{"compound": "ZnAlPO", "space_group": "P1", "method": "r²SCAN+rVV10", "cell volume per atom [Å3/atom]": 15.7}
{"compound": "MgTi2Au", "space_group": "Pmmm", "method": "r²SCAN", "cell volume per atom [Å3/atom]": 17.2}
{"compound": "Mn11Pb2As6", "space_group": "P-3m1", "method": "r²SCAN with spin-orbit coupling in second variation", "orbital magnetic moment of the most magnetic atom (r2SCAN) [Bohr magnetons]": 0.009}
{"compound": "Eu3Dy2Si3", "space_group": "Cmm2", "method": "r²SCAN", "remark": "4f moments left out; the magnetic order is undecided", "largest site-resolved magnetic moment [Bohr magnetons]": 6.87, "saturation magnetic polarisation Js [T]": 1.22, "absolute spin polarisation at the Fermi level [%]": 59, "E(lowest non-FM order) − E(FM) [meV per magnetic atom]": 0.0}
{"compound": "RuSnSi2As5", "space_group": "Pbca", "method": "r²SCAN+rVV10", "calculated minimum vertical gap between the valence and conduction bands [eV]": 0.43}
{"compound": "CaCu4Mn2O8", "space_group": "I4/mmm", "method": "r²SCAN+U", "net magnetization per magnetic atom after relaxation of the spin directions [Bohr magnetons]": 0.67}
{"compound": "WIr", "space_group": "Pnma", "method": "r²SCAN", "mass per unit volume [g/cc]": 20.93, "formation energy with respect to competing phases [meV per atom]": 84, "E_coh [eV atom⁻¹]": 7.76, "total DOS at the Fermi energy [per eV per atom]": 0.55}
{"compound": "NbCrC2", "space_group": "R-3m", "system": "double counting: fixed, bands: pbesol, kelvin: 600", "method": "PBEsol+DMFT at 600 K with a fixed double counting, paramagnetic", "calculated paramagnetic-phase band gap from dynamical mean-field theory [eV]": 0.0, "DMFT mass renormalization": 3.30, "DMFT electronic specific heat coefficient per formula unit [mJ/(mol K²)]": 28.4, "largest dynamically screened local magnetic moment along a single axis in the paramagnetic phase (DMFT) [Bohr magnetons]": 1.40, "max. local √⟨m_z²⟩ (DMFT) [Bohr magnetons]": 2.34}
{"compound": "SmAgUO5", "space_group": "R3m", "method": "r²SCAN", "cell volume per atom [Å3/atom]": 15.7}
{"compound": "SrYGaTe4", "space_group": "P2/c", "method": "r²SCAN", "cell volume per atom [Å3/atom]": 35.5}
{"compound": "BaBe5P4", "space_group": "I-4m2", "method": "r²SCAN", "calculated minimum vertical gap between the valence and conduction bands [eV]": 0.16}
{"compound": "AgZn2GaS4", "space_group": "Pmn21", "method": "r²SCAN+rVV10", "E_form [eV atom⁻¹]": -0.79}
{"compound": "Ru2IrO5", "space_group": "Pmn2_1", "method": "r²SCAN", "cell volume per atom [Å3/atom]": 10.8}
{"compound": "Sc2Sn2O5", "space_group": "P4bm", "method": "r²SCAN+rVV10", "calculated minimum vertical gap between the valence and conduction bands [eV]": 1.27}
{"compound": "palladium ditelluride", "space_group": "P6_3mc", "method": "r²SCAN", "occupied Pd d-band center [eV]": -4.04}
{"compound": "Sr2La2Fe8Ge3Si5", "space_group": "P4mm", "method": "r²SCAN", "E_form [eV atom⁻¹]": -0.37}